{"compound": "potassium silver iodide K2AgI3", "space_group": "Pnma, No. 62", "method": "r²SCAN+rVV10", "calculated smallest direct gap including spin–orbit coupling (SOC) [eV]": 2.93}
{"compound": "AlGaZnTe2Se2", "space_group": "C2, No. 5", "method": "r²SCAN+rVV10", "calculated smallest direct gap including spin–orbit coupling (SOC) [eV]": 1.72}
{"compound": "Ce3Sb2N2", "space_group": "C2/m", "method": "DFT (r2SCAN)", "calculated smallest direct gap including spin–orbit coupling (SOC) [eV]": 0.21}
{"compound": "calcium tin tungsten oxide CaSnWO6", "space_group": "P-31c, No. 163", "method": "DFT (r2SCAN)", "calculated smallest direct gap including spin–orbit coupling (SOC) [eV]": 3.17}
{"compound": "calcium iridium hydride Ca2IrH5", "space_group": "I4mm, No. 107", "method": "DFT (r2SCAN)", "calculated smallest direct gap including spin–orbit coupling (SOC) [eV]": 1.05}
{"compound": "sodium zinc gold oxide Na3Zn2AuO6", "space_group": "C2/m, No. 12", "method": "DFT (r2SCAN)", "calculated smallest direct gap including spin–orbit coupling (SOC) [eV]": 2.09}
{"compound": "thallium gallium protactinium fluoride Tl2GaPaF8", "space_group": "I-4m2, No. 119", "method": "DFT (r2SCAN)", "calculated smallest direct gap including spin–orbit coupling (SOC) [eV]": 3.11}
{"compound": "Ac2ONI", "space_group": "I-4m2, No. 119", "method": "r²SCAN+rVV10", "calculated smallest direct gap including spin–orbit coupling (SOC) [eV]": 1.87}
{"compound": "LaAuSnTe3", "space_group": "Cmcm", "method": "r²SCAN+rVV10", "calculated smallest direct gap including spin–orbit coupling (SOC) [eV]": 0.90}
{"compound": "Na2TlGaSe4", "space_group": "I-42m", "method": "r²SCAN+rVV10", "calculated smallest direct gap including spin–orbit coupling (SOC) [eV]": 1.56}
{"compound": "CoSbTe", "space_group": "P2_13, No. 198", "method": "DFT (r2SCAN)", "calculated smallest direct gap including spin–orbit coupling (SOC) [eV]": 0.54}
{"compound": "cesium cadmium tin oxide Cs2CdSnO4", "space_group": "I-4, No. 82", "method": "DFT (r2SCAN)", "calculated smallest direct gap including spin–orbit coupling (SOC) [eV]": 2.46}
{"compound": "NaRbTeF6", "space_group": "P312, No. 149", "method": "DFT (r2SCAN)", "calculated smallest direct gap including spin–orbit coupling (SOC) [eV]": 4.37}
{"compound": "PbNa2TeO6", "space_group": "Pnn2, No. 34", "method": "DFT (r2SCAN)", "calculated smallest direct gap including spin–orbit coupling (SOC) [eV]": 1.65}
{"compound": "Mg-Ti-Ni-Bi compound MgTiNi2Bi2", "space_group": "I-42d, No. 122", "method": "DFT (r2SCAN)", "calculated smallest direct gap including spin–orbit coupling (SOC) [eV]": 0.39}
{"compound": "CsKCdI4", "space_group": "P21/m", "method": "r²SCAN+rVV10", "calculated smallest direct gap including spin–orbit coupling (SOC) [eV]": 3.10}
{"compound": "K2SbF5 (potassium pentafluoroantimonate(III))", "space_group": "Cmcm, No. 63", "method": "DFT (r2SCAN)", "calculated smallest direct gap including spin–orbit coupling (SOC) [eV]": 5.41}
{"compound": "Pb2OClF", "space_group": "Cmme, No. 67", "method": "DFT (r2SCAN)", "calculated smallest direct gap including spin–orbit coupling (SOC) [eV]": 2.94}
{"compound": "sodium thallium calcium chloride NaTl2CaCl5", "space_group": "Cmc2_1, No. 36", "method": "r²SCAN+rVV10", "calculated smallest direct gap including spin–orbit coupling (SOC) [eV]": 3.55}
{"compound": "bismuth tungsten oxide Bi6WO12", "space_group": "R-3, No. 148", "method": "DFT (r2SCAN)", "calculated smallest direct gap including spin–orbit coupling (SOC) [eV]": 2.56}
{"compound": "PbAl2Se4O12", "space_group": "P1, No. 1", "method": "DFT (r2SCAN)", "calculated smallest direct gap including spin–orbit coupling (SOC) [eV]": 3.97}
{"compound": "KSbClF3", "space_group": "Pbca, No. 61", "method": "DFT (r2SCAN)", "calculated smallest direct gap including spin–orbit coupling (SOC) [eV]": 5.03}
{"compound": "potassium calcium bismuth bromide KCaBiBr6", "space_group": "P-31c, No. 163", "method": "r²SCAN+rVV10", "calculated smallest direct gap including spin–orbit coupling (SOC) [eV]": 2.98}
{"compound": "Sb2(SO4)3 (antimony(III) sulfate)", "space_group": "R-3c, No. 167", "method": "DFT (r2SCAN)", "calculated smallest direct gap including spin–orbit coupling (SOC) [eV]": 4.12}
{"compound": "lanthanum bismuth oxide LaBiO4", "space_group": "C2/c, No. 15", "method": "DFT (r2SCAN)", "calculated smallest direct gap including spin–orbit coupling (SOC) [eV]": 1.53}
{"compound": "K2Cu2HfTe4", "space_group": "C222", "method": "r²SCAN+rVV10", "calculated smallest direct gap including spin–orbit coupling (SOC) [eV]": 1.65}
{"compound": "potassium tin bromide K2Sn3Br8", "space_group": "C2/m, No. 12", "method": "r²SCAN+rVV10", "calculated smallest direct gap including spin–orbit coupling (SOC) [eV]": 2.82}
{"compound": "Ba2GeO2Te2", "space_group": "P2_1/m, No. 11", "method": "r²SCAN+rVV10", "calculated smallest direct gap including spin–orbit coupling (SOC) [eV]": 1.16}
{"compound": "potassium mercury indium fluoride KHgInF6", "space_group": "P-31c, No. 163", "method": "DFT (r2SCAN)", "calculated smallest direct gap including spin–orbit coupling (SOC) [eV]": 3.42}
{"compound": "PtCuSbS3", "space_group": "P2_12_12_1, No. 19", "method": "DFT (r2SCAN)", "calculated smallest direct gap including spin–orbit coupling (SOC) [eV]": 0.75}
{"compound": "Zn4Pb2Ba4B14O31", "space_group": "P1, No. 1", "method": "DFT (r2SCAN)", "calculated smallest direct gap including spin–orbit coupling (SOC) [eV]": 3.98}
{"compound": "InPbBrF2", "space_group": "P2_1/m, No. 11", "method": "r²SCAN+rVV10", "calculated smallest direct gap including spin–orbit coupling (SOC) [eV]": 2.55}